Sc2S2BrI (space group Pmm2, orthorhombic) was studied in rVV10, where its theoretical band gap equals 1.62 eV. Be2Hg2STe3 (space group Pmm2) (-2% biaxial strain in the (001) plane) was studied in r2SCAN0, where its theoretical band gap equals 1.82 eV.